Crystal & Space group & Case & Functional & Remark & Result \\
\hline
amorphous In$_{2}$O$_{3}$ (a-In$_{2}$O$_{3}$) & - & O atom (neighbours In at 2.05 Å (which has 4 O), In at 2.09 Å (5 O), In at 2.10 Å (6 O); 2.91 Å from the defect) at an O vacancy (charge 0; the missing O was bonded to 4 In; nearest metals In at 1.9 Å, In at 2.1 Å, In at 2.3 Å, In at 2.8 Å and In at 3.9 Å) & LAK with a full core hole on r²SCAN geometries & such values missed their lab check; a learned potential made the glass; the structure isn't a minimum in HSE06; it may ionize in a larger cell & oxygen K-edge absorption threshold shift ΔE relative to the same atom in the absence of the defect -0.50 eV; O K-edge XAS centroid shift vs. the same atom in the defect-free structure -0.08 eV \\
CH3NC adsorbed on Al/Ru-terminated RuAl(110) & - & - & r²SCAN+rVV10//rev-vdW-DF2 & the same calculation in rev-vdW-DF2 missed its lab check; the slab's lower magnetic state isn't used & formation energy w.r.t. CH$_{4}$(g) + NH$_{3}$(g) + H$_{2}$(g) 2.13 eV \\
PtAl$_{2}$ & #225 & freestanding [100]-oriented nanowire, 0.58 nm in diameter,, 9 atoms per repeat, as Al6Pt3, 300 K, current along the wire & RPBE on rescaled r²SCAN geometries & not checked against measurements; gapped, so only thermal carriers conduct and the value is very unsure & Sharvin conductance 0.0162 G₀; ballistic conductance per unit cross-sectional area 0.0047 ×10¹⁵ S/m²; ratio of ballistic conductance per cross-sectional area to that of the bulk 0.0052; (σ/τ)/(σ/τ)_bulk at equal constant τ 0.0020 \\
missing oxygen atom near the interface of o-HfO$_{2}$(100) on a-SiO$_{2}$ & - & 1.9 Å into the amorphous SiO2 from interface 1, total charge 0, reaction: Si-Si + H2O → Si-OH + H-Si & r²SCAN+rVV10 + transition-state theory with a kT/h prefactor & one path at one site in one model; the bonds that change differ from those named; not checked against measurements & log10 of the forward rate constant (s⁻¹) from the ZPE-corrected barrier at 125 °C -13.1; log10 of the forward rate constant (s⁻¹) from the ZPE-corrected barrier at 400 °C -2.3; log10 of the ZPE-corrected reverse rate constant in s⁻¹ at 125 °C -7.5; log10 of the ZPE-corrected reverse rate constant in s⁻¹ at 400 °C 1.1 \\
H-terminated Ge(111) (one H per surface Ge atom) & - & etch step (*Ge)SiI3 + HCl(g) → *GeH + SiI3Cl(g) (HCl breaking the last Si-Ge back bond), 1.25 nm² cell & HSE06-D3(BJ)//r²SCAN+rVV10 with a ωB97M-V cluster correction & not checked against measurements & ΔE$_{ads}$ prior to reaction (< 0 when bound) -0.23 eV; net energy change from isolated reactants to isolated products 0.07 eV; energy of reaction from infinitely separated reactants to surface-bound products prior to desorption -0.48 eV; desorption energy E$_{des}$ of the volatile product 0.54 eV \\
GaN & - & $\mathrm{Os_{Ga}}$, charge 0, spin 1/2, about Cs symmetry & DD-PBE0 on HSE06 geometries & - & spin population summed over all Ga atoms 0.11 electrons; spin population summed over all N atoms 0.28 electrons; spin population summed over all Os atoms 0.62 electrons \\
hydroxylated MgO(111), 13.1 bridging OH/nm² & - & etch step *Mg + *OH + HF(g) + HF(g) → *Mg-F + HF(g) + H2O(g) (HF turning OH into H2O, with a second HF as the proton's relay), 0.91 nm² cell & RPBE//r²SCAN+rVV10 & not checked against measurements & reaction energy ΔE at the most favourable site found (isolated reactants to isolated products) -1.05 eV \\
homogeneous gas-phase protolytic reaction between RuOF$_{4}$ and HCOOH producing RuO(HCOO)F$_{3}$ and HF & - & - & r²SCAN-D4//ωB97X-D3(BJ) & the same calculation in ωB97M-V missed its lab check on transition metals' reaction enthalpies & ΔH$_{rxn}$ at 298 K -26.2 kJ/mol \\
NiO(100) at zero adsorbate coverage & - & etch step SOCl2(g) → Cl (on 1 Ni) + SOCl (on 2 Ni and 1 O), with the surface's Ni-O parted (SOCl2 breaking its S-Cl bond), 1.38 nm² cell & rev-vdW-DF2//r²SCAN+rVV10 & not checked against measurements; no Hubbard U; the path starts from an adduct; the saddle covers only a later part of the step; the saddle may be that of another motion & activation barrier relative to the initial state 0.47 eV; ΔE$_{TS}$ (relative to the separated reactants) -1.49 eV \\
Ge segregated to the Σ3(110) twist grain boundary of bcc Mo & - & one solute atom per 0.84 nm² & DFT-PBEsol & only its sign in r2SCAN was checked against measurements & Rice-Wang embrittlement energy per solute atom, signed negative for embrittlers and positive for cohesion enhancers, solute at its lowest-energy site on either fracture surface -1.39 eV \\
AlN(0001) surface with three F atoms per four surface Al atoms & - & Cl atom (bonded to B) of intact adsorbed BCl3, coverage 1.00 per nm² & r²SCAN ΔSCF on r²SCAN+rVV10 geometries & its lab check passed, but had no case like this; the slab has an unscreened polarization field; the slab's own field lowers the top's lines by roughly 0.55 eV against the substrate's; a bond of the surface opens & Cl 2p3/2 core-level binding energy (CLBE, from the surface's pre-adsorption vacuum level, aligned to one measured peak) 205.90 eV \\
SiH$_{3}$Cl(ads) → SiH$_{2}$Cl(ads) + H(ads) on tetragonal WSi$_{2}$(112) (Si termination, Si precoverage 14.5 nm⁻²) & - & 1.24 nm² cell & harmonic transition-state theory on RPBE//rev-vdW-DF2 & the surface itself rearranges; the layer rearranges into a lower form than its reference; an adsorbed state may be short-lived; the search may have missed a lower arrangement of the layer & base-10 logarithm of the forward reaction rate constant in s⁻¹ at 200 °C 7.6; base-10 logarithm of the forward reaction rate constant in s⁻¹ at 300 °C 8.2; base-10 logarithm of the forward reaction rate constant in s⁻¹ at 400 °C 8.7 \\